ordered Sc0.8In0.2N (R-3m, #166), -0.8% biaxial strain in the (0001) plane
functional: MACE-MPA-0 (machine-learned potential)
E_strained − E_unstrained: 2.217 meV per atom
average in-plane stress (tensile positive): -3.790 GPa

ordered In0.5Al0.5N (P3m1, #156), +2% uniaxial strain along [0001], other dimensions held
functional: PET-OMat-S (machine-learned potential)
remark: without LO-TO splitting
ω_max(Γ): 666 cm^-1

ordered RuGe0.25Si0.75 (R3, #146)
functional: LDA
density: 8.937 g/cm3
average nearest-neighbor distance: 2.386 Å
lattice parameter along the a axis: 6.630 Å
c: 8.217 Å
mean bond length between the Ru site and its 13 nearest neighbours: 2.693 Å

Cd3SSeTe (Cc, #9)
functional: Stillinger-Weber (force field)
Hill shear modulus: 28.81 GPa
Young's modulus (Voigt–Reuss–Hill average): 72.82 GPa
highest Gamma-point phonon wavenumber of the calculated cell: 353.6 cm^-1
energy measured from that of the Cm ordering with an unlike-pair fraction of 71%: 0.710 meV per atom

Ti6CN5 (C2/m), +1.5% biaxial strain in the (001) plane
functional: PBEsol
DOS within ~0.4 eV of EF: 0.396 states/eV per atom

hafnia (C2/m, #12), -1.6% biaxial strain in the (100) plane
functional: r²SCAN
maximum distance from O to its first-shell neighbors: 2.203 Å
strain perpendicular to the (100) plane: 1.657 %

YSc2InN4 (I-4m2, #119), -2% uniaxial strain along [001]
functional: PBEsol
remark: doubtful
mean electronic dielectric constant ε∞: 10.40
long-wavelength refractive index n∞ averaged over polarisation directions: 3.224

In3V5O14 (P31m)
functional: PBE+U
maximum spin magnetic moment on a single atom: 0.000 μ_B

sodium iodide (Fm-3m, #225)
functional: PBEsol
directionally averaged hole effective mass (harmonic mean): 0.730 m0

TlAlPAs (Pmm2, #25)
functional: PBE
formation energy per atom: -0.17 eV atom⁻¹

Ta3Ru2Rh2Co5 (Pmm2, #25), +3% biaxial strain in the (001) plane, other dimensions held
functional: PBE
DOS within ~0.4 eV of EF: 1.131 states/eV per atom
average in-plane stress (tensile positive): 14.15 GPa

CsMnH3 (Pm-3m, #221)
functional: r²SCAN
directionally averaged hole effective mass (harmonic mean): 3.784 m0
maximum spin magnetic moment on a single atom: 4.384 μ_B

Na2Zn3GeAs4 (C222, #21)
functional: MS2
remark: doubtful
DOS within ~0.2 eV of EF: 0.110 states/eV per atom

Ta2GeTe (Imm2, #44)
functional: PBEsol
mean atomic volume: 19.0 Å3/atom

WPdGe (P-62m, #189)
functional: PBE
DOS within ~0.2 eV of EF: 0.700 states/eV per atom

Ba2TiSnO6 (P4/mmm, #123)
functional: PBE
Hill shear modulus: 95.77 GPa
Young's modulus (Voigt–Reuss–Hill average): 235.9 GPa
elastic modulus C11: 259.0 GPa
elastic modulus C12: 88.53 GPa
elastic modulus C13: 89.85 GPa